DFT results

Crystal & Symmetry & System & Functional & Remark & Result \\
\hline
MgZnS$_2$ & P$\bar{4}$m2 & In substitutional on Zn ($\mathrm{In_{Zn}}$), 1 of 8 replaced & LMBJ & - & net spin magnetic moment per cell 1 μB; highest spin moment of any atom 0.351 μB \\
La$_2$SnI$_2$ & P$\bar{3}$m1 & atomically thin sheet, 1 layer thick & rVV10 & - & theoretical E$_{gap}$ 0.3 eV \\
Pd2NiGe4 & R-3m & (11-20) surface, 7.7 Å film & DFT-r2SCAN & - & near-Fermi-level density of states (DOS, window half-width ≈ 0.2 eV) 0.402 states/eV per atom \\
Zr$_4$Co$_3$NiBi$_4$ & P$\bar{4}$3m & - & vdW-DF3-opt2 & - & atomic volume 20 Å^3/atom \\
AlGa$_3$S$_4$F$_4$ & P3m1 & - & HSE06+D3 & - & theoretical E$_{gap}$ 4.8 eV \\
Ge$_2$SbPTe$_6$ & Pm & - & MS-B86bl & - & near-Fermi-level density of states (DOS, window half-width ≈ 0.4 eV) 0.466 states/eV per atom \\
K$_2$NaCrH$_6$ & Fm$\bar{3}$m & neutral Cr self-interstitial ($\mathrm{Cr_{i}}$), calculated in a cell of 30 atoms & DFT-PBEsol & doubtful: the cell, or its vacuum, may be too small for this result & theoretical HOMO-LUMO gap 0.000 eV \\
VWTa$_{2}$S$_{8}$ & Pmm2 & - & SOGGA & doubtful & spin polarization around the Fermi energy -5.80 % \\
Hf$_2$FeCu(110) slab & P4/mmm & film thickness 6.6 Å & DFT-PBEsol & - & average nearest-neighbour interatomic distance 2.617 Å; height difference between the highest and lowest nuclei in the film 4.455 Å; minimum atomic pair distance r$_{min}$ 2.505 Å \\
hexagonal NbB$_2$ & - & Y substitutional on Nb ($\mathrm{Y_{Nb}}$), 1 of 8 replaced & DFT-PBEsol & - & near-Fermi-level density of states (DOS, window half-width ≈ 0.4 eV) 0.312 states/eV per atom \\
CaPt$_2$AlSi(100) slab & P4/nmm & film thickness 16.5 Å & DFT-HSE06 & - & electron work function 3.8 eV \\
Ge$_8$Se$_5$S$_3$ & Cm & - & rev-vdW-DF2 & - & atomic volume 25 Å^3/atom \\
Sn3S3Se2Te & Cm & - & MACE-MPA-0 (machine-learned potential) & doubtful: it includes the strain energy of another functional's geometry & E$_{form}$ -0.3 eV per atom \\
TaSn$_4$Se$_{10}$ & P$\bar{3}$m1 & Te substitutional on Se ($\mathrm{Te_{Se}}$) (site 2 of 5), 1 of 30 replaced & r2SCAN+rVV10 & doubtful & near-Fermi-level density of states (DOS, window half-width ≈ 0.4 eV) 0.195 states/eV per atom \\
Cu5Zn2Al & I4/mmm & (100) surface, 7.4 Å film & HSE12s & doubtful & near-Fermi-level density of states (DOS, window half-width ≈ 0.2 eV) 0.302 states/eV per atom \\
IrPdZnSn & I$\bar{4}$m2 & neutral vacancy on the Sn sublattice ($\mathrm{V_{Sn}}$), supercell size: 32 atoms, reference: pure elements & DFT-PBEsol & - & ΔE$_f$ 1.6 eV \\
NbW$_3$S$_3$Se$_5$ & Cm & neutral vacancy on the Se sublattice ($\mathrm{V_{Se}}$) (site 5 of 5), supercell size: 24 atoms, reference: pure elements & PET-MAD-S 1.6 (machine-learned potential) & doubtful: it includes the strain energy of another functional's geometry & ΔE$_f$ 3.1 eV \\
Ta$_2$W$_4$CN$_5$ & P3m1 & neutral vacancy on the N sublattice ($\mathrm{V_{N}}$) (site 5 of 5), supercell size: 48 atoms, reference: pure elements & PET-MAD-S 1.6 (machine-learned potential) & - & ΔE$_f$ 2.1 eV \\
In$_2$ZrTe$_3$(010) slab & C2/m & film thickness 6.4 Å & HSEsol & doubtful: it includes the strain energy of another functional's geometry & surface energy per unit area 0.6 J/m2 \\
Au9CuIn2 & P4/mmm & - & MS-PBEl & - & near-Fermi-level density of states (DOS, window half-width ≈ 0.4 eV) 0.324 states/eV per atom \\
BaFeO$_6$I & P312 & - & B1WC & not the ground state & theoretical maximum gap around the Fermi energy 2.405 eV; theoretical HOMO-LUMO gap 2.405 eV; highest spin moment of any atom 4.128 μB \\
Mg$_2$Hg$_4$S$_2$Te$_3$Se & P1 & - & DFT-HSE06 & - & mean nearest-neighbour (NN) distance of selenium for a coordination number of 4 2.652 Å \\
FeCoNi$_3$ & I4mm & - & PET-OMat-S (machine-learned potential) & - & bulk modulus 178 GPa \\
Cs4BeP2 & R-3m & (11-20) surface, 6.0 Å film & PET-MAD-S 1.6 (machine-learned potential) & - & surface energy per unit area 0.2 J/m2 \\